Calculated properties

Compound, Space group, System, Method, Distance between the film's outermost nuclei other than H [Å], Shortest distance between two atoms other than H [Å]
zinc-blende SiGe, F-43m, "(110) surface, 5.9 Å film, hydrogen-capped", r2SCAN, 3.868, 2.384